First-principles data

Within r2SCAN meta-GGA, the C-N pair (C_i–N_i) in diamond cubic Si (space group Fd-3m, no. 227) (charge -1, Cs symmetry, local vibrational mode: the 6th highest of 6, mostly of atoms other than the defect's N and C) is found to have a ν_harm of 537 cm^-1.

Within rev-vdW-DF2, the band of the torsion of OH bonded to Si (one mode per cell) at the reacting site before the step O-H* + O-Hf(C5H5)(NMe2)2* → (O)2Hf(C5H5)(NMe2)* + HNMe2 (earlier: HfCp(NMe2)3 binds at O-H and loses NMe2 as HNMe2) on amorphous SiO2 with 4.1 OH/nm² (in-plane cell area of 1.5 nm²) (remark: such values missed their lab check in r2SCAN+rVV10; one small patch, and a learned potential made the glass) is found to have a ν̃_harm of 871 cm^-1.